DFT-PBEsol predicts that BaPbNb₂O₆ (P4/mmm) has a wavenumber of the lowest-lying optical phonon at the Brillouin zone centre (negative if imaginary) of -35.72 cm-1.
DFT-PBEsol gives KNaGa₂Te₄ (I422) a wavenumber of the lowest-lying optical phonon at the Brillouin zone centre (negative if imaginary) of 50.31 cm-1.
SevenNet-0 (machine-learned potential) gives Au₅FBr₄ (I4/mmm) (remark: doubtful: it relaxed to a cell whose proportions differ from the given one's by over 8%) a wavenumber of the lowest-lying optical phonon at the Brillouin zone centre (negative if imaginary) of -47.28 cm-1.
SevenNet-0 (machine-learned potential) gives TiCo₂Al (P4/mmm) (-2.4% uniaxial strain parallel to [001]) a wavenumber of the lowest-lying optical phonon at the Brillouin zone centre (negative if imaginary) of 125.6 cm-1.
PBE+D3(BJ) gives CdI2-type tin diselenide (+2.25% uniaxial strain parallel to [112̄0]) a wavenumber of the lowest-lying optical phonon at the Brillouin zone centre (negative if imaginary) of 123.8 cm-1.
DFT-r2SCAN predicts that ScTlSe2 (R-3m) (-1.2% uniaxial strain along [0001]) has a wavenumber of the lowest-lying optical phonon at the Brillouin zone centre (negative if imaginary) of 47.43 cm-1.
PET-OMat-S (machine-learned potential) predicts that Y3Sc3AlN7 (R3m) has a wavenumber of the lowest-lying optical phonon at the Brillouin zone centre (negative if imaginary) of 71.71 cm-1.
DFT-PBEsol gives famatinite-type Ga₃AlAs₄ ((100) in-plane biaxial strain of +1.5%, no out-of-plane cell relaxation) a wavenumber of the lowest-lying optical phonon at the Brillouin zone centre (negative if imaginary) of 78.07 cm-1.
DFT-PBEsol gives L12 Ag₃Au a wavenumber of the lowest-lying optical phonon at the Brillouin zone centre (negative if imaginary) of 109.3 cm-1.
MACE-MPA-0 (machine-learned potential) gives AlB2-type TiB2 (P6/mmm) a wavenumber of the lowest-lying optical phonon at the Brillouin zone centre (negative if imaginary) of 439.1 cm-1.
PET-OMat-S+D3(BJ) (machine-learned potential) predicts that CuPt-ordered GaAlAs2 (R3m) (-1.5% uniaxial strain along [0001]) has a wavenumber of the lowest-lying optical phonon at the Brillouin zone centre (negative if imaginary) of 57.64 cm-1.
DFT-PBEsol gives GaSbAs₂ (R3m) a wavenumber of the lowest-lying optical phonon at the Brillouin zone centre (negative if imaginary) of 52.28 cm-1.
MACE-MPA-0 (machine-learned potential) gives AuAg2Sb3 (Fmm2) a wavenumber of the lowest-lying optical phonon at the Brillouin zone centre (negative if imaginary) of -33.41 cm-1.
PET-OMAD-S (machine-learned potential) predicts that Zn₅S₄Se (R3m) has a wavenumber of the lowest-lying optical phonon at the Brillouin zone centre (negative if imaginary) of 43.48 cm-1.
DFT-PBE predicts that LiMg₆GaO₈ (P4/mmm) (+2% uniaxial strain parallel to [110]) has a wavenumber of the lowest-lying optical phonon at the Brillouin zone centre (negative if imaginary) of 116.0 cm-1, an ε∞ (isotropic average) of 3.457 and an isotropically averaged refractive index n(λ → ∞) of 1.859.
DFT-PBEsol gives CuTiO₂ (R3̄m) a wavenumber of the lowest-lying optical phonon at the Brillouin zone centre (negative if imaginary) of 129.6 cm-1.